First-principles data

When the (101) surface of MnGeN2 [I-42d] is calculated with DFT-r2SCAN, the IP is 5.36 eV.
We ran r²SCAN+rVV10 on ordered Cd$_{0.375}$Zn$_{0.625}$Br$_{2}$ [C2, No. 5] and found that its shear elastic modulus is 7 GPa and its Young modulus is 18 GPa.
We ran DFT-r2SCAN on Mg$_{5}$Ag$_{2}$Sb$_{4}$ [Cmm2, No. 35] and found that its magnetic moment is 0.00 μB/atom.
We ran DFT-r2SCAN on the GaLaLi2S4(001) surface [I-42m, No. 121] and found that its surface formation energy is 0.64 J m-2.
We ran derived from Berry phases for the Born charges (r²SCAN+U) on Ti$_{6}$O$_{11}$ [P1, No. 1] and found that its largest principal value of Z*(Ti) is 8.97 e.
We ran HSEsol on GdAu3O6 [C2/c] and found that its ΔH$_{f}$ is -0.97 eV/atom.
When Pd$_{6}$Ag$_{5}$Zn [P2/m, No. 10] is calculated with DFT-r2SCAN, the ΔH$_{f}$ is -0.17 eV/atom.
When Zr$_{3}$Ta$_{2}$Sn$_{3}$ [P6$_{3}$/mcm, No. 193] is calculated with DFT-r2SCAN, the magnetic moment is 0.00 μB/atom.